Q: What does MACE-MPA-0+D3(BJ) (machine-learned potential) give for the neutral O vacancy (V_O) (site 1 of 4) in ZrHfO4 [Pc] (24-atom cell, from the pure elements)?
A: The formation energy is 6.53 eV.

Q: What does DFT (PBEsol) give for the neutral Si vacancy (V_Si) (site 1 of 4) in GeSi2C3 [Cm] (36-atom cell, from the pure elements)?
A: The formation energy is 1.56 eV.

Task: estimate the DFT (PBE) result for the neutral vanadium vacancy (Vac_V) in VScSi2S2 [P4mm] (24-atom cell, from the pure elements).
Answer: formation energy 2.03 eV

Task: estimate the DFT-LDA result for the neutral Mo vacancy (V_Mo) (site 1 of 2) in MoWN2 [P3m1] (32-atom cell, from the pure elements).
Answer: formation energy 1.11 eV

Task: estimate the PET-OMat-S (machine-learned potential) result for a neutral Ge vacancy in SnSi3Ge4 [P-43m] (32-atom cell, from the pure elements).
Answer: formation energy 1.93 eV

Q: What does PBE+D3(BJ) give for the neutral As vacancy (V_As) (site 2 of 2) in Al4PAs3 [Amm2] (32-atom cell, from the pure elements) (remark: doubtful: it includes the strain energy of another functional's geometry)?
A: The formation energy is 4.01 eV.

Task: estimate the PBE+D3(BJ) result for the neutral Se vacancy (V_Se) (next to 2 Mo and 1 W) in Mo3WSe3Te5 [Pm] (24-atom cell, from the pure elements).
Answer: formation energy 2.56 eV

Task: estimate the rev-vdW-DF2 result for a neutral H interstitial in Mo2STe3 [P3m1] (24-atom cell, from the pure elements).
Answer: formation energy 0.44 eV

Task: estimate the PET-OMat-S (machine-learned potential) result for the neutral W vacancy (V_W) (site 3 of 4) in W7Ti [P2/m] (32-atom cell, Ti-rich).
Answer: formation energy 3.62 eV

Task: estimate the PET-OMat-S (machine-learned potential) result for a neutral Pt-on-Ti antisite in Ti2PtAu [P4/mmm] (32-atom cell, from the pure elements).
Answer: formation energy -0.02 eV

Q: What does DFT (PBEsol) give for the neutral C vacancy (V_C) in Zr2Hf2CN3 [R-3m] (32-atom cell, from the pure elements) (remark: doubtful)?
A: The formation energy is 2.09 eV.

Task: estimate the DFT (PBE) result for neutral interstitial Si (Si_i) in α-Si3N4 (28-atom cell, N-rich) (remark: doubtful).
Answer: formation energy 8.38 eV

Task: estimate the MACE-MPA-0 (machine-learned potential) result for the neutral O vacancy (V_O) (site 4 of 8) in Ti3GeO8 [Pm] (24-atom cell, from the pure elements).
Answer: formation energy 3.82 eV

Q: What does DFT (r2SCAN) give for neutral interstitial N (N_i) in GeSiN2O [Cc] (30-atom cell, from the pure elements) (remark: doubtful: it includes the strain energy of another functional's geometry)?
A: The formation energy is 3.77 eV.

Q: What does DFT (r2SCAN) give for neutral interstitial Ag (Ag_i) in Ag2BaO2 [I41/amd] (30-atom cell, from the pure elements)?
A: The formation energy is 2.38 eV.

Task: estimate the PBE+D3(BJ) result for a neutral Si-on-S antisite (next to 2 Si) in SnSiS4 [P-4m2] (24-atom cell, from the pure elements).
Answer: formation energy 2.70 eV

Task: estimate the revTPSS result for a neutral Al-on-In antisite (Al_In) (site 1 of 4) in Al2In4PSb5 [P3m1] (36-atom cell, from the pure elements) (remark: doubtful: it includes the strain energy of another functional's geometry).
Answer: formation energy -0.44 eV

Q: What does DFT (PBE) give for a neutral Ga-on-Al antisite (Ga_Al) (site 1 of 5) in Al5GaN6 [Cm] (36-atom cell, from the pure elements) (remark: doubtful: it includes the strain energy of another functional's geometry)?
A: The formation energy is 2.05 eV.

Task: estimate the rev-vdW-DF2 result for a neutral Nb-on-Te antisite (Nb_Te) (next to 3 Nb) in WNbTe4 [P-6m2] (24-atom cell, from the pure elements).
Answer: formation energy 2.66 eV

Q: What does PET-OMat-S (machine-learned potential) give for the neutral C vacancy (V_C) (site 2 of 2) in Al2Zr5C3 [R-3m] (30-atom cell, from the pure elements)?
A: The formation energy is 2.84 eV.

Q: What does PET-OMAD-S (machine-learned potential) give for a neutral lattice vacancy (V_Li) in body-centered cubic Li (54-atom cell, from the pure elements)?
A: The formation energy is 0.44 eV.
As measured, Li (bcc, Im-3m) has a vacancy formation energy of 0.48 eV.

Task: estimate the MACE-MPA-0 (machine-learned potential) result for a neutral Li interstitial (Li_i) in wurtzite GaP [P63mc] (36-atom cell, Ga-rich).
Answer: formation energy -0.03 eV

Q: What does DFT (PBEsol) give for a neutral Cu interstitial (Cu_i) in GeSi4 [Cm] (30-atom cell, Si-rich) (remark: doubtful: it includes the strain energy of another functional's geometry)?
A: The formation energy is 1.31 eV.

Task: estimate the MACE-MPA-0 (machine-learned potential) result for a neutral Te vacancy in PbTe [I4/mmm] (under +1% of biaxial strain in the (001) plane, 32-atom cell, Pb-rich) (remark: doubtful).
Answer: formation energy 0.82 eV

Task: estimate the DFT-LDA result for a neutral Li interstitial in ScInSiGeO7 [P1] (33-atom cell, from the pure elements) (remark: doubtful: it includes the strain energy of another functional's geometry).
Answer: formation energy -0.97 eV

Task: estimate the DFT (PBEsol) result for a neutral Li interstitial (Li_i) in B1 CaSe (32-atom cell, Se-rich).
Answer: formation energy 0.91 eV

Task: estimate the DFT (PBE) result for the neutral In vacancy (V_In) in w-InN (36-atom cell, In-rich).
Answer: formation energy 5.98 eV

Task: estimate the DFT (r2SCAN) result for the neutral Sc vacancy (V_Sc) (site 3 of 3) in GaSc5N6 [P-3m1] (48-atom cell, from the pure elements).
Answer: formation energy 10.38 eV

Task: estimate the r2SCAN+D3(BJ) result for the neutral S vacancy (V_S) (site 2 of 3) in ZrHfS3Se [P3m1] (24-atom cell, from the pure elements).
Answer: formation energy 4.72 eV

Task: estimate the DFT (PBE) result for a neutral C vacancy (site 2 of 3) in Ti8C5 [R-3m] (26-atom cell, Ti-rich) (remark: doubtful: it includes the strain energy of another functional's geometry).
Answer: formation energy -0.27 eV

Task: estimate the rSCAN result for a neutral Tl-on-Bi antisite (Tl_Bi) in BiTlF4 [P21] (24-atom cell, from the pure elements) (remark: doubtful: it includes the strain energy of another functional's geometry).
Answer: formation energy 2.28 eV

Task: estimate the PET-OMat-S (machine-learned potential) result for the neutral Al vacancy (V_Al) (next to 8 Al, 3 Nb and 1 Ti) in Al6NbTi [C2/m] (24-atom cell, from the pure elements).
Answer: formation energy 2.26 eV